DFT results

Y2Sc4AlGaN8 (space group P1)
functional: SCAN
remark: doubtful: it includes the strain energy of another functional's geometry
ΔE_mix vs. Cm YSc2AlN4 and Cm YSc2GaN4: 0.915 meV atom⁻¹